1. wurtzite AlN(0001) slab between two TiN(110) contacts held at equal potential, 8 cation planes thick, rock-salt TiN strained to fit the film, abrupt single-domain model, at the interface that the polarization points toward: r²SCAN+rVV10 (remark: not checked against measurements; the electrode is strained by up to 6.0%) areal density of contacts between aluminum in the film and nitrogen in the electrode 7.2 per nm², closest Al(film)···N(electrode) contact 1.96 Å, average length of interfacial contacts between Al atoms of the film and N atoms of the electrode 2.01 Å, areal density of contacts between aluminum in the film and titanium in the electrode 20.4 per nm², closest Al(film)···Ti(electrode) contact 2.51 Å, average length of interfacial contacts between Al atoms of the film and Ti atoms of the electrode 2.90 Å